With DFT-HSE06, we obtain for an In DB (neighbors: 2 P, 1 O) near the HfO2/InP(001) interface (In-terminated InP) (0.9 Å into the InP from interface 2, the lower cation-terminated (001) face of InP against HfO2, total charge +1, reaction: In-H → bare In + H in a nearby bond) (remark: one path at one site in one model; an end point may not be fully relaxed; the products have a lower arrangement; not checked against measurements) a final-state total energy relative to the neutral passivated site plus a hole at the InP valence-band edge of -0.32 eV.